formula; space group; case; method; result; expt.
BaPt2As2; No. 139; -; revTPSS; DOS near EF (about ±0.2 eV) 0.453 states/eV per atom; -
TiSiC2; No. 156; external pressure of 12 GPa; N12; calculated band gap Eg 0.87 eV; -
Co2AlSi; P4/mmm; -; optB88-vdW; E_form -0.51 eV atom⁻¹; -
W4Mo; Fmmm; +2.4% uniaxial strain along [010], other dimensions held; HSE06; calculated band gap Eg 0.00 eV; -
NaCaLuH6; No. 174; external pressure of 10 GPa; mBEEF; mean atomic volume 9.5 Å^3/atom; -
MnSnBr6; R-3; -; r2SCAN; "ρ_calc 4.687 g/cm^3; average nearest-neighbour interatomic distance 2.653 angstrom; cell parameter a 6.652 angstrom; length of lattice vector c 18.11 angstrom; average of the 6 shortest interatomic distances from the Sn site 2.649 angstrom"; -
CuAl2AsTe2; No. 119; -; LDA+U; "second-order elastic constant C13 51.15 GPa; second-order elastic constant C33 91.16 GPa; second-order elastic constant C44 38.31 GPa; νH 0.301; longitudinal acoustic velocity (polycrystalline average) 4.585 km s⁻¹; speed of sound (shear waves, polycrystal) 2.445 km s⁻¹"; -
TiAgAl2; No. 187; -; PBEsol; mean atomic volume 16.0 Å^3/atom; -
antiperovskite tetramanganese nitride; No. 221; +1% uniaxial deformation along [001]; r2SCAN+rVV10; "DOS near EF (about ±0.2 eV) 0.850 states/eV per atom; spin polarization ratio near the Fermi energy -63.56 %; maximum local spin moment 3.892 μB; elastic strain energy 0.431 meV/atom; uniaxial stress (tension positive) 1.114 GPa"; unstrained Mn4N (antiperovskite, Pm-3m): ordered moment 3.53 μB (powder, for Mn, 300 K, corner site Mn(I), neutron diffraction)
Sr2Rh3Zn; No. 166; -; HSE06; calculated band gap Eg 0.00 eV; -
HfV2Si6; No. 21; -; HSE06; mean atomic volume 13.6 Å^3/atom; -
ScZr2MgN; No. 123; +2.4% (001) biaxial strain, out-of-plane dimension fixed; HISS; calculated band gap Eg 0.00 eV; -
WC-type niobium(III) nitride; -; shear strain of +2.4% between the [11-20] and [0001] directions; optB88-vdW; frequency of the lowest Γ-point optical mode (negative values denote imaginary frequencies) 475.1 cm-1; -
zinc-blende SiGe; F-43m; +0.75% uniaxial strain along [110]; HSE06; calculated band gap Eg 1.03 eV; Si0.5Ge0.5 (alloy, amorphous): optical gap 1.43 eV (film, hydrogenated a-Si,Ge:H, about 50 at.% Ge, magnetron sputtered, Tauc plot)
Cu2AgAu; No. 10; using the Pd2AgAu cell parameters; r2SCAN; frequency of the lowest Γ-point optical mode (negative values denote imaginary frequencies) 20.71 cm-1; -
LiYPdSi; No. 216; -; PBEsol; compression modulus 104 GPa; -